DFT results

Compound; Space group; Case; Theory; Result
In3GaB2P6; P3m1; -; PBEsol; lowest optical phonon at the zone centre (negative if imaginary) 36.76 cm⁻¹
Sr2Ag2PAs; P-6m2; at 1 GPa; PBEsol; lowest optical phonon at the zone centre (negative if imaginary) 59.37 cm⁻¹
CuAg; Pmmn; -; HSE06; lowest optical phonon at the zone centre (negative if imaginary) 67.22 cm⁻¹
stannite-type Cu2ZnGeTe4; -; +1.5% axial strain in the [100] direction; SG4; lowest optical phonon at the zone centre (negative if imaginary) 46.76 cm⁻¹
Cs2SnH6; Fm-3m; -; PET-OMat-S (machine-learned potential); lowest optical phonon at the zone centre (negative if imaginary) 52.35 cm⁻¹
CsPbBr3; Cmcm; (010) in-plane biaxial strain of +2.4%; PBEsol; "lowest optical phonon at the zone centre (negative if imaginary) 24.37 cm⁻¹; mean electronic relative permittivity 4.332; long-wavelength refractive index (mean over directions) 2.081"
CsK2BiF6; R3; at 1.5 GPa; r2SCAN; "lowest optical phonon at the zone centre (negative if imaginary) 62.54 cm⁻¹; mean electronic relative permittivity 2.235; long-wavelength refractive index (mean over directions) 1.495; birefringence (extraordinary less ordinary index) -0.024"
Mg4LaZn; P4/mmm; -; AM05; lowest optical phonon at the zone centre (negative if imaginary) 73.32 cm⁻¹
SrMgZnGa2; I-4m2; -; HISS; lowest optical phonon at the zone centre (negative if imaginary) 96.80 cm⁻¹
MoPd4; R-3m; (0001) in-plane biaxial strain of -0.75%; r2SCAN; lowest optical phonon at the zone centre (negative if imaginary) 53.13 cm⁻¹
In2Al3P3As2; R3m; -; r2SCAN; "lowest optical phonon at the zone centre (negative if imaginary) 40.86 cm⁻¹; mean lattice thermal conductivity at 300 K 23.72 W/(m K); lattice thermal conductivity across the c axis at 300 K 29.68 W/(m K); mean lattice thermal conductivity at 300 K with a single isotope of each element 23.76 W/(m K)"
YSc2AlN4; R-3m; at 9 GPa; HSE06; lowest optical phonon at the zone centre (negative if imaginary) 149.1 cm⁻¹
Zr2TiPdSi4; Pm; -; PBEsol; lowest optical phonon at the zone centre (negative if imaginary) 82.18 cm⁻¹
Y2ScInN4; P4/mmm; (001) in-plane biaxial strain of +1.5%; r2SCAN; lowest optical phonon at the zone centre (negative if imaginary) -190.1 cm⁻¹
SrCaO2; P4/mmm; constrained to the CaCdO2 lattice; PBEsol; lowest optical phonon at the zone centre (negative if imaginary) 135.9 cm⁻¹
Zr2Fe2Al; Immm; +3% axial strain along [100] at fixed cross-section; SevenNet-l3i5 (machine-learned potential); lowest optical phonon at the zone centre (negative if imaginary) 128.9 cm⁻¹